r²SCAN run on aluminium nitride (AlN), O-vacancy pair (O_N–Vac_Al), lowest formation energy configuration for each q (remark: the spin is unsure; not checked against measurements) finished: relaxation volume (charge 0) = 1.7 Å³, slope of the formation energy with tensile biaxial strain in the (001) plane (charge 0) = -59 meV/%, slope of the formation energy with tensile strain under uniaxial stress along [100] (charge 0, minimum over orientations) = -38 meV/%, slope of the formation energy with tensile strain under uniaxial stress along [100] (charge 0, maximum over orientations) = 13 meV/%
GGA-PBEsol run on titanium(III) nitride (TiN), Ta incorporated on the Ti sublattice (Ta_Ti) (remark: not checked against measurements) finished: relaxation volume = 2.8 Å³, slope of the formation energy with tensile biaxial strain in the (001) plane = -83 meV/%, slope of the formation energy with tensile strain under uniaxial stress along [100] = -35 meV/%
HSE run on gallium monophosphide (GaP), Mg-H pair (Mg_Ga–Hᵢ), lowest formation energy configuration for each q (remark: not checked against measurements) finished: relaxation volume (charge 0) = 15.3 Å³, slope of the formation energy with tensile biaxial strain in the (001) plane (charge 0) = -96 meV/%, slope of the formation energy with tensile strain under uniaxial stress along [110] (charge 0, minimum over orientations) = -49 meV/%, slope of the formation energy with tensile strain under uniaxial stress along [110] (charge 0, maximum over orientations) = -45 meV/%
DD-r²SCAN run on monoclinic hafnium(IV) oxide in P2₁/c, Ru incorporated on the Hf sublattice (Ru_Hf), lowest formation energy configuration for each q (remark: not checked against measurements) finished: relaxation volume (charge +1, Fermi level at the valence band top) = -3.0 Å³, relaxation volume (charge +1, Fermi level at the conduction band bottom) = -1.7 Å³
HSE run on 4H-carborundum, Au at an interstitial site (Auᵢ), lowest formation energy configuration for each q (remark: not checked against measurements) finished: relaxation volume (charge +2, Fermi level at the valence band top) = 17.1 Å³, relaxation volume (charge +2, Fermi level at the conduction band bottom) = 17.8 Å³, slope of the formation energy with tensile biaxial strain in the (001) plane (charge +2, Fermi level at the valence band top) = -484 meV/%, slope of the formation energy with tensile strain under uniaxial stress along [100] (charge +2, Fermi level at the valence band top, minimum over orientations) = -210 meV/%, slope of the formation energy with tensile strain under uniaxial stress along [100] (charge +2, Fermi level at the valence band top, maximum over orientations) = -182 meV/%
GGA-PBEsol run on aluminium (Al), Si-vacancy complex (Si_Al–Vac_Al), lowest-energy structure on the migration pathway (remark: a rival form or path lies close; this method missed its lab check) finished: relaxation volume = -7.9 Å³
GGA-PBEsol run on zinc monoxide (ZnO), Si-vacancy pair (Si_Zn–Vac_Zn), lowest-energy structure on the migration pathway (remark: a rival form or path lies close; not checked against measurements) finished: relaxation volume (charge 0) = -3.3 Å³
HSE run on boron nitride (BN) in F4̄3m, H at an interstitial site (Hᵢ), lowest-energy structure on the migration pathway (remark: not checked against measurements) finished: relaxation volume (charge -1, Fermi level at the valence band top) = 4.6 Å³, relaxation volume (charge -1, Fermi level at the conduction band bottom) = 4.0 Å³